A random mixed crystal of CdxMg1−xCN2 (x = 0.367) in R-3m, No. 166 was studied in HSE06, where its theoretical Eg (with SOC) equals 4.21 eV.